| Compound | Space group | Functional | Remark | ΔH_mix relative to Ba3Sc4O9 (R-3m) and Pb3Sc4O9 (R-3m) [meV atom⁻¹] |
|---|---|---|---|---|
| Ba2PbSc4O9 | R-3m | B1WC | doubtful: it includes the strain energy of another functional's geometry | 27.84 |
| BaPb2Sc4O9 | R-3m | AM05 | doubtful: it includes the strain energy of another functional's geometry | -30.20 |